Computed values

CaAl₂GaSi [I4mm]
functional: HSE
computed Eg: 0.00 eV